{"formula": "Ti3MoAl2", "sg": "P-3m1", "xc": "EAM (force field)", "incompressibility [GPa]": 104}
{"formula": "TiSi2C3", "sg": "P63mc", "xc": "SOGGA11", "incompressibility [GPa]": 202}
{"formula": "Hf2As3S", "sg": "P4mm", "xc": "DFT-PBEsol", "incompressibility [GPa]": 128}
{"formula": "Ti4S5O", "sg": "C2", "xc": "DFT-PBEsol", "incompressibility [GPa]": 88}
{"formula": "Ag2SnCdCl6", "sg": "R3", "xc": "DFT (LDA)", "incompressibility [GPa]": 52}
{"formula": "Mg2CdHgS3Se", "sg": "Pm", "xc": "MACE-MPA-0 (machine-learned potential)", "incompressibility [GPa]": 49}
{"formula": "V2MoCu", "sg": "P4/mmm", "xc": "DFT-PBEsol", "incompressibility [GPa]": 214}
{"formula": "CdGa4P4S", "sg": "R3m", "xc": "PET-OMAD-S (machine-learned potential)", "incompressibility [GPa]": 75}
{"formula": "ZrTa3Cr8", "sg": "P-4m2", "xc": "DFT-PBEsol", "incompressibility [GPa]": 244}
{"formula": "CaYPt4Zn2", "sg": "P-6m2", "xc": "DFT-PBEsol", "incompressibility [GPa]": 104}
{"formula": "Cs2Ta2TeSSe4", "sg": "P1", "xc": "DFT-r2SCAN", "incompressibility [GPa]": 16}
{"formula": "Pb6SnSe7", "sg": "I4/mmm", "xc": "SevenNet-0 (machine-learned potential)", "incompressibility [GPa]": 41}
{"formula": "ZnHgSi2O6", "sg": "R3", "xc": "SevenNet-l3i5+D3(BJ) (machine-learned potential)", "incompressibility [GPa]": 241}
{"formula": "LaFeCoP2", "sg": "I-4m2", "xc": "DFT-HSE06", "incompressibility [GPa]": 142}
{"formula": "FePt2Hg", "sg": "P4/mmm", "xc": "DFT-PBEsol", "incompressibility [GPa]": 193}
{"formula": "InGa3Al4As8", "sg": "R3m", "xc": "DFT-r2SCAN", "incompressibility [GPa]": 72}